{"compound": "CuRh3", "space_group": "I4/mmm, #139", "method": "DFT-PBEsol", "bulk modulus [GPa]": 258}
{"compound": "CaNi2In2", "space_group": "P-1", "method": "DFT-r2SCAN", "bulk modulus [GPa]": 71}
{"compound": "CuAsSe2", "space_group": "Pna21, #33", "method": "DFT-PBEsol", "bulk modulus [GPa]": 41}
{"compound": "CoCr8", "space_group": "I4/mmm, #139", "method": "DFT-PBEsol", "bulk modulus [GPa]": 273}
{"compound": "RuY6Sb2", "space_group": "P-62m, #189", "method": "PET-MAD-S 1.6 (machine-learned potential)", "bulk modulus [GPa]": 59}
{"compound": "InGaAl8As8Sb2", "space_group": "C2", "method": "PET-OMAD-S (machine-learned potential)", "bulk modulus [GPa]": 62}
{"compound": "HfSb2", "space_group": "I4/mcm", "method": "DFT-PBEsol", "bulk modulus [GPa]": 100}
{"compound": "Mg5S4Te", "space_group": "I4/m", "method": "PET-OMAD-S (machine-learned potential)", "bulk modulus [GPa]": 65}
{"compound": "V2Al3", "space_group": "C2/m", "method": "DFT-PBEsol", "bulk modulus [GPa]": 136}
{"compound": "CuC4NH3I", "space_group": "P-1, #2", "method": "MACE-MPA-0+D3(BJ) (machine-learned potential)", "bulk modulus [GPa]": 19}
{"compound": "InAlSi2S6", "space_group": "P312, #149", "method": "PET-OMAD-S+D3(BJ) (machine-learned potential)", "bulk modulus [GPa]": 36}
{"compound": "Nb4PdPt3Ge4", "space_group": "Pm", "method": "PET-OMat-S (machine-learned potential)", "bulk modulus [GPa]": 193}